Simulation summary

Task: estimate the r2SCAN+rVV10 result for La4RhPSe2 (space group P2/m).
Answer: average volume of lanthanum atoms by Bader partitioning 22.8 Å^3, average volume of rhodium atoms by Bader partitioning 31.9 Å^3, average volume of phosphorus atoms by Bader partitioning 31.7 Å^3 and average volume of selenium atoms by Bader partitioning 33.7 Å^3

Task: estimate the DFT (r2SCAN) result for the cesium erbium copper selenide CsEr2Cu3Se5 (space group Cmcm).
Answer: average volume of cesium atoms by Bader partitioning 33.3 Å^3, average volume of erbium atoms by Bader partitioning 15.3 Å^3, average volume of copper atoms by Bader partitioning 15.0 Å^3 and average volume of selenium atoms by Bader partitioning 29.7 Å^3

Q: What does DFT (r2SCAN) give for intermetallic Ca7Co4Sn13 (space group P4/m)?
A: The average volume of calcium atoms by Bader partitioning is 14.8 Å^3, the average volume of cobalt atoms by Bader partitioning is 17.2 Å^3 and the average volume of tin atoms by Bader partitioning is 30.8 Å^3.

Q: What does DFT (r2SCAN) give for the niobium chromium zinc carbide Nb2Cr4Zn3C3 (space group C2/c)?
A: The average volume of niobium atoms by Bader partitioning is 14.2 Å^3, the average volume of chromium atoms by Bader partitioning is 9.8 Å^3, the average volume of zinc atoms by Bader partitioning is 15.2 Å^3 and the average volume of carbon atoms by Bader partitioning is 9.9 Å^3.

Task: estimate the r2SCAN+U result for CdNi(TeO3)2 (space group P1).
Answer: average volume of cadmium atoms by Bader partitioning 15.3 Å^3, average volume of nickel atoms by Bader partitioning 9.6 Å^3, average volume of tellurium atoms by Bader partitioning 16.5 Å^3 and average volume of oxygen atoms by Bader partitioning 13.3 Å^3

Q: What does DFT (r2SCAN) give for the strontium gallium sulfide SrGa2S4 (space group Fddd)?
A: The average volume of strontium atoms by Bader partitioning is 19.4 Å^3, the average volume of gallium atoms by Bader partitioning is 12.4 Å^3 and the average volume of sulfur atoms by Bader partitioning is 30.0 Å^3.

Task: estimate the DFT (r2SCAN) result for intermetallic ScCo4Ga3 (space group P4/mmm).
Answer: average volume of scandium atoms by Bader partitioning 9.4 Å^3, average volume of cobalt atoms by Bader partitioning 13.1 Å^3 and average volume of gallium atoms by Bader partitioning 12.6 Å^3

Q: What does r2SCAN+rVV10 give for Cs3ClF2 (space group P-3m1)?
A: The average volume of cesium atoms by Bader partitioning is 36.4 Å^3, the average volume of chlorine atoms by Bader partitioning is 36.8 Å^3 and the average volume of fluorine atoms by Bader partitioning is 18.2 Å^3.

Task: estimate the DFT (r2SCAN) result for intermetallic TiSn2 (space group Fddd).
Answer: average volume of titanium atoms by Bader partitioning 12.3 Å^3 and average volume of tin atoms by Bader partitioning 27.5 Å^3

Task: estimate the r2SCAN+rVV10 result for C26H28N6O4S2 (space group P-1).
Answer: average volume of carbon atoms by Bader partitioning 9.6 Å^3, average volume of hydrogen atoms by Bader partitioning 5.8 Å^3, average volume of oxygen atoms by Bader partitioning 18.1 Å^3, average volume of nitrogen atoms by Bader partitioning 15.4 Å^3 and average volume of sulfur atoms by Bader partitioning 15.6 Å^3

Task: estimate the r2SCAN+U result for Li2BaNpF8 (space group C2).
Answer: average volume of lithium atoms by Bader partitioning 3.2 Å^3, average volume of barium atoms by Bader partitioning 23.1 Å^3, average volume of neptunium atoms by Bader partitioning 15.3 Å^3 and average volume of fluorine atoms by Bader partitioning 15.4 Å^3

Q: What does r2SCAN+rVV10 give for C11H12NO5P (space group P21)?
A: The average volume of carbon atoms by Bader partitioning is 8.3 Å^3, the average volume of hydrogen atoms by Bader partitioning is 6.2 Å^3, the average volume of phosphorus atoms by Bader partitioning is 14.4 Å^3, the average volume of oxygen atoms by Bader partitioning is 15.3 Å^3 and the average volume of nitrogen atoms by Bader partitioning is 15.3 Å^3.

Q: What does DFT (r2SCAN) give for the iron nickel arsenide FeNi14As (space group P4/mmm)?
A: The average volume of iron atoms by Bader partitioning is 10.1 Å^3, the average volume of nickel atoms by Bader partitioning is 10.6 Å^3 and the average volume of arsenic atoms by Bader partitioning is 13.7 Å^3.

Task: estimate the DFT (r2SCAN) result for intermetallic Nb2FeCo9 (space group P4/mmm).
Answer: average volume of niobium atoms by Bader partitioning 12.2 Å^3, average volume of iron atoms by Bader partitioning 10.5 Å^3 and average volume of cobalt atoms by Bader partitioning 11.7 Å^3

Task: estimate the DFT (r2SCAN) result for the ytterbium nickel arsenide Yb2Ni12As7 (space group P-6).
Answer: average volume of ytterbium atoms by Bader partitioning 14.5 Å^3, average volume of nickel atoms by Bader partitioning 11.6 Å^3 and average volume of arsenic atoms by Bader partitioning 16.5 Å^3

Q: What does DFT (r2SCAN) give for intermetallic Co7Ni5 (space group Pmm2)?
A: The average volume of cobalt atoms by Bader partitioning is 10.5 Å^3 and the average volume of nickel atoms by Bader partitioning is 10.8 Å^3.

Q: What does DFT (r2SCAN) give for V4GaSiC2 (space group P-6m2)?
A: The average volume of vanadium atoms by Bader partitioning is 9.1 Å^3, the average volume of gallium atoms by Bader partitioning is 17.7 Å^3, the average volume of silicon atoms by Bader partitioning is 16.8 Å^3 and the average volume of carbon atoms by Bader partitioning is 10.5 Å^3.

Task: estimate the DFT (r2SCAN) result for Nb2BP (space group P63/mmc).
Answer: average volume of niobium atoms by Bader partitioning 12.7 Å^3, average volume of boron atoms by Bader partitioning 12.6 Å^3 and average volume of phosphorus atoms by Bader partitioning 18.6 Å^3

Q: What does r2SCAN+U give for Ag2Ni2SbO6 (space group C2/m)?
A: The average volume of silver atoms by Bader partitioning is 22.6 Å^3, the average volume of nickel atoms by Bader partitioning is 8.4 Å^3, the average volume of antimony atoms by Bader partitioning is 9.1 Å^3 and the average volume of oxygen atoms by Bader partitioning is 12.7 Å^3.

Task: estimate the DFT (r2SCAN) result for HgGeTeO6 (space group P312).
Answer: average volume of mercury atoms by Bader partitioning 18.0 Å^3, average volume of germanium atoms by Bader partitioning 6.1 Å^3, average volume of tellurium atoms by Bader partitioning 8.6 Å^3 and average volume of oxygen atoms by Bader partitioning 13.1 Å^3

Task: estimate the DFT (r2SCAN) result for the calcium rhodium platinum germanide Ca2RhPt3Ge4 (space group P-4m2).
Answer: average volume of calcium atoms by Bader partitioning 13.3 Å^3, average volume of rhodium atoms by Bader partitioning 19.6 Å^3, average volume of platinum atoms by Bader partitioning 24.3 Å^3 and average volume of germanium atoms by Bader partitioning 16.1 Å^3

Q: What does DFT (r2SCAN) give for the strontium silver zinc germanide Sr2AgZn3Ge4 (space group P-4m2)?
A: The average volume of strontium atoms by Bader partitioning is 19.0 Å^3, the average volume of silver atoms by Bader partitioning is 21.3 Å^3, the average volume of zinc atoms by Bader partitioning is 16.9 Å^3 and the average volume of germanium atoms by Bader partitioning is 23.9 Å^3.

Task: estimate the DFT (r2SCAN) result for CuAg4In (space group P4/mmm).
Answer: average volume of copper atoms by Bader partitioning 12.5 Å^3, average volume of silver atoms by Bader partitioning 17.7 Å^3 and average volume of indium atoms by Bader partitioning 19.8 Å^3

Task: estimate the r2SCAN+U result for Rb6NiSi2O8 (space group P-1).
Answer: average volume of rubidium atoms by Bader partitioning 25.9 Å^3, average volume of nickel atoms by Bader partitioning 13.3 Å^3, average volume of silicon atoms by Bader partitioning 2.9 Å^3 and average volume of oxygen atoms by Bader partitioning 17.9 Å^3